formula; space group; case; theory; remark; result
TaSnSSe3; P3m1; -; r2SCAN+D3(BJ); -; near-Fermi-level density of states (DOS, window half-width ≈ 0.2 eV) 0.363 states/eV per atom
monoclinic Nb2MoTaTi2C6; C2, #5; -1.5% biaxial strain in the (001) plane, other dimensions held; r2SCAN; -; lowest optical phonon frequency at Γ (imaginary shown as negative) 95.41 cm^-1
tetragonal AuY2O2; I4/mmm, #139; -; PBEsol; -; intrinsic resistivity at 300 K 19.8 micro-ohm cm
rhombohedral BeCs4Sb2; R-3m, #166; -; r2SCAN+D3(BJ)-ATM; -; static dielectric constant ε0 7.7
hexagonal PdSrSb; P63/mmc, #194; -; MS-B86bl; -; near-Fermi-level density of states (DOS, window half-width ≈ 0.2 eV) 0.709 states/eV per atom
tetragonal YLaMg; I4mm, #107; -; r2SCAN; -; "mass density 4.444 g/cc; mean nearest-neighbor separation 3.378 Å; unit cell dimension a 5.396 Å; c 25.89 Å; average distance from La to its 12 nearest neighbors 3.654 Å; average distance from Y to its 12 nearest neighbors 3.584 Å"
orthorhombic In2Al2PAsSb2; Fmm2, #42; -; MS2; doubtful: it includes the strain energy of another functional's geometry; formation energy per atom -0.24 eV/atom
tetragonal InK3Br4; I4/mmm, #139; +2.4% biaxial strain in the (001) plane; evGW@r2SCAN; -; calculated band-gap energy 4.99 eV
monoclinic ordered SnS0.5Se1.5; C2, #5; -; r2SCAN; -; "lowest optical phonon frequency at Γ (imaginary shown as negative) 43.31 cm^-1; mean phonon thermal conductivity κph at a temperature of 300 K 1.545 W m-1 K-1; κl,avg (300 K, no isotope scattering) 1.569 W m-1 K-1"
monoclinic ScNaSTe; Cc, #9; -; PBEsol; doubtful: it relaxed to a cell whose proportions differ from the given one's by over 8%; electron band mass 0.71 m_0
tetragonal CrV3; P4/mmm, #123; -; PET-OMat-S (machine-learned potential); -; formation energy per atom -0.04 eV/atom
trigonal YGeTe3; P-31m, #162; -; rVV10; without LO-TO splitting; top zone-centre optical mode 265 cm^-1